DFT results

magnesium niobium oxide Mg$_{2}$Nb$_{2}$O$_{7}$ (space group No. 2), neutral native Nb interstitial, pure-element reservoirs, 44-atom supercell
functional: GGA-PBEsol
ΔE$_{f}$: 1.72 eV

potassium octahydridotriborate (space group No. 63), B-site Ga (4-fold site), substituted fraction x = 1/12
functional: r²SCAN50
computed width of the largest electronic gap close to E$_{F}$: 9.581 eV
computed highest occupied to lowest unoccupied eigenvalue gap: 9.581 eV

Li$_{2}$TlAsI$_{6}$ (space group No. 148), (10-10) facet, film 8.3 angstroms in thickness
functional: MS2
ionization potential (IP): 6.23 eV

ordered LaZnAl$_{0.5}$In$_{0.5}$ (space group No. 8)
functional: r2SCAN meta-GGA
speed of sound (shear waves, polycrystal): 2.511 km s⁻¹
Debye temperature Θ$_{D}$ from the average sound velocity: 285.5 K

ordered Hf$_{0.5}$Ti$_{3.5}$AlN$_{3}$ (space group No. 156), N-site C (site 2 of 6), 16.7% C-doped
functional: HSE06 hybrid DFT
computed highest occupied to lowest unoccupied eigenvalue gap: 0.000 eV

Ta$_{2}$Nb$_{4}$As$_{3}$P$_{3}$ (space group No. 8), Nb-site vanadium (site 1 of 4), substituted fraction x = 1/12
functional: GGA-PBEsol
N(E) within ~0.4 eV of E$_{F}$: 0.260 states/eV per atom

stannite-type copper zinc tin selenide, Sn-site Sb, substituted fraction x = 1/4
functional: HSE06 hybrid DFT
computed highest occupied to lowest unoccupied eigenvalue gap: 0.000 eV

Cu8P (space group I4/mmm)
functional: r2SCAN meta-GGA
N(E) within ~0.2 eV of E$_{F}$: 0.306 states/eV per atom

Zr$_{2}$TiZn$_{3}$ intermetallic (space group No. 123), (1 0 1) facet, film 6.1 angstroms in thickness
functional: DFT-LDA
remark: doubtful: it includes the strain energy of another functional's geometry
surface energy σ: 2.25 J/m2

Ag$_{5}$Cd intermetallic (space group No. 12)
functional: r²SCAN-L
N(E) within ~0.4 eV of E$_{F}$: 0.278 states/eV per atom

vanadium telluride VTe$_{5}$ (space group No. 63), atomically thin sheet, 1L nanosheet
functional: rVV10
energy of cleavage: 0.34 J/m2

Zr$_{2}$VAl$_{3}$ intermetallic (space group No. 166), neutral Al-on-Zr antisite, pure-element reservoirs, 24-atom supercell
functional: GGA-PBEsol
ΔE$_{f}$: 0.72 eV

In$_{5}$GaSe$_{3}$S$_{3}$ (space group No. 156)
functional: r²SCAN+D3(BJ)
E$_{f}$: -0.70 eV atom⁻¹

CrPd$_{8}$ intermetallic (space group No. 139), (1 0 0) facet, film 12.3 angstroms in thickness
functional: HSE06 hybrid DFT
remark: not the ground state
magnetization M: 0.18 μ_B/atom

calcium lead telluride Ca$_{4}$PbTe$_{5}$ (space group No. 139), (0 0 1) facet, film 15.8 angstroms in thickness
functional: DFT-LDA
ionization potential (IP): 4.80 eV

NaO3 (space group Imm2), (010) surface, 10.8 Å film
functional: HSE06 hybrid DFT
electron work function: 5.76 eV

ordered Zr$_{0.5}$Ti$_{0.5}$Ge$_{0.5}$Si$_{1.5}$ (space group No. 5)
functional: MACE-MPA-0 (machine-learned potential)
B$_{0}$: 139 GPa

MgSc$_{2}$In intermetallic (space group No. 12)
functional: r2SCAN meta-GGA
volume per atom: 22.4 Å³/atom

CaGa$_{2}$Al$_{2}$ intermetallic (space group No. 129), (1 0 0) facet, film 6.4 angstroms in thickness
functional: MGGAC
electron work function: 4.15 eV

4H-stannic sulfide (space group No. 186), Sn-site Rh, substituted fraction x = 1/8
functional: rVV10
substitutional energy: 0.15 eV

CrHfCN (space group No. 8), Cr-site vanadium, substituted fraction x = 1/8
functional: HSE06 hybrid DFT
remark: doubtful: the moment doesn't fit the electron count, so bands are partly filled on this k-mesh
computed highest occupied to lowest unoccupied eigenvalue gap: 0.000 eV
cell spin magnetic moment: 1.5 μ_B
largest on-site spin moment: 2.706 μ_B

ordered Mg$_{0.5}$Cd$_{0.5}$S$_{0.5}$Se$_{0.5}$ (space group No. 31), (1 0 0) facet, film 6.2 angstroms in thickness
functional: DFT-LDA
ionization potential (IP): 6.08 eV

Pb$_{3}$Sn$_{3}$SeTe$_{5}$ (space group No. 10), (1 1 0) facet, film 7.7 angstroms in thickness
functional: HSE06 hybrid DFT
E$_{vac}$ − E$_{CBM}$: 3.98 eV

palladium bismuth selenide Pd$_{5}$BiSe (space group No. 123), neutral vacant Bi site, pure-element reservoirs, 28-atom supercell
functional: DFT-LDA
remark: doubtful: it includes the strain energy of another functional's geometry
ΔE$_{f}$: 3.10 eV